| Formula | Functional | Remark | Work of separation [J/m²] |
|---|---|---|---|
| YCu₅(11-21) on a BP(110) substrate | r2SCAN+rVV10 | this method failed a lab check: work of separation | 2.56 |